At the r²SCAN level, ZrCuAg2 (space group Pmm2) shows a shortest Cu–Ag distance of 2.67 Å, a shortest Zr–Cu distance of 2.79 Å and a NN Ag–Ag separation of 2.85 Å.
According to r²SCAN, CuYZn11 (space group C2/m, #12) has a shortest Cu–Zn distance of 2.51 Å, a NN Zn–Zn separation of 2.52 Å and a shortest Y–Zn distance of 3.09 Å.
According to r²SCAN, Co2ZnGe (space group Fm-3m) has an interband ε_2 at 3 eV of 8.7 and an interband ε_2 at 5 eV of 12.
At the r²SCAN level, V2Ni3Ru3 (space group Pmmm) shows a N_3d(E_F) of V in states/(eV·V atom) of 0.51, a N_3d(E_F) of Ni in states/(eV·Ni atom) of 0.57 and a N_4d(E_F) of Ru in states/(eV·Ru atom) of 0.70.
According to r2SCAN+rVV10, CoMnTe2 (space group P-4m2) has a normalized volume derivative of the magnetic moment, (V/M)(dM/dV) of 0.35 and a bulk modulus of 20.2 GPa.
At the r²SCAN level, In2PdY5 (space group Pbam, #55) shows an average Bader charge of Y of 1.41 e, an average Bader charge of Pd of -2.55 e and an average Bader charge of In of -2.26 e.
According to r²SCAN, La8IrCu2 (space group C2/m) has a N_5d(E_F) of La in states/(eV·La atom) of 0.79, a N_4f(E_F) of La in states/(eV·La atom) of 0.093, a N_5d(E_F) of Ir in states/(eV·Ir atom) of 0.23 and a N_3d(E_F) of Cu in states/(eV·Cu atom) of 0.092.
At the r2SCAN+U+rVV10 level, ClI2Ti (space group Amm2, #38) shows an E above hull of 36 meV per atom, a ρ of 4.11 g/cc and a SOC-corrected formation energy of -1.211 eV per atom.
According to r2SCAN+U+rVV10 shifted to the HSE06 gap, bismuth manganese oxynitrate (space group P312, #149) has a calculated absorption onset relative to the band gap of 0.26 eV, a direct absorption onset at α = 10 μm⁻¹ of 3.04 eV, a 589 nm absorption coefficient due to k-conserving transitions of 0.00 per μm and a photovoltaic efficiency limit of a 0.5 μm film from direct optical transitions of 9.7 %.
At the r2SCAN+rVV10 level, FrCdCmSe3 (space group Cmcm, #63) shows a size of the spin moment μ_S per curium atom with spin-orbit interaction included of 6.59 μ_B.
At the r2SCAN shifted to the HSE06 gap level, BaRuO4Br (space group C2/m) shows a refractive index along the b axis at 589 nm of 1.69, an index of refraction at 5° to the a-axis for a wavelength of 589 nm of 1.75 and a 589 nm index of refraction with vibration direction nearly normal to (001) of 2.06.
At the r2SCAN+rVV10 level, Br6InPuSr (space group P-31c, #163) shows a m_n* parallel to the (001) plane of 50 m0.
At the r²SCAN level, Ti2TaRu (space group P4/mmm) shows an interband ε_2 at 3 eV of 21 and an interband ε_2 at 5 eV of 13.
According to r²SCAN, As2CaMn2 (space group I4/mmm, #139) has a m_n* parallel to the (001) plane of 1.1 m0 and an electron effective mass along [001] of 0.51 m0.
According to r2SCAN+rVV10 shifted to the HSE06 gap, OPaRbS2 (space group P2_1/m, #11) has a n(0) of 2.09, a high-frequency dielectric constant of 4.37, a real part of the complex refractive index at 589 nm of 2.19, a long-wavelength Δn of 0.256, a birefringence Δn at 589 nm of 0.325 and a V-number of 14.
According to r²SCAN, F6LiNaRe (space group P-31c, #163) has an in-plane (ab) hole effective mass of 39 m0.